optB88-vdW//rev-vdW-DF2 gives the reaction 4 Zn(C2H5)2(g) + MoCl4(g) → Mo(s) + 4 Zn(C2H5)Cl(g) + 4 C2H4(g) + 2 H2(g) (remark: this method missed its lab check, putting depositions too far uphill) an E_elec(products) − E_elec(reactants) of 0.01 eV, a reaction free energy ΔG(T = 200 °C, p_i = 1 bar for each gas) of -3.68 eV, a reaction free energy ΔG(T = 300 °C, p_i = 1 bar for each gas) of -4.34 eV and a reaction free energy ΔG(T = 400 °C, p_i = 1 bar for each gas) of -4.98 eV.
RPBE//rev-vdW-DF2 gives the reaction RuCl2(CO)3(g) + 2 SiH(CH3)3(g) → Ru(s) + 2 SiCl(CH3)3(g) + 3 CO(g) + H2(g) (remark: this method missed its lab check, putting depositions too far uphill) an E_elec(products) − E_elec(reactants) of 0.27 eV, a reaction free energy ΔG(T = 200 °C, p_i = 1 bar for each gas) of -1.75 eV, a reaction free energy ΔG(T = 300 °C, p_i = 1 bar for each gas) of -2.13 eV and a reaction free energy ΔG(T = 400 °C, p_i = 1 bar for each gas) of -2.50 eV.
r2SCAN+rVV10//rev-vdW-DF2 predicts that the reaction Rh(acac)(CO)2(g) + 6 HCOOH(g) → Rh(s) + 13 CO(g) + 13/2 H2(g) + 3 H2O(g) (acac: acetylacetonate) (remark: this method missed its lab check, putting depositions too far uphill) has an E_elec(products) − E_elec(reactants) of 15.42 eV, a reaction free energy ΔG(T = 200 °C, p_i = 1 bar for each gas) of 2.88 eV, a reaction free energy ΔG(T = 300 °C, p_i = 1 bar for each gas) of 0.71 eV and a reaction free energy ΔG(T = 400 °C, p_i = 1 bar for each gas) of -1.47 eV.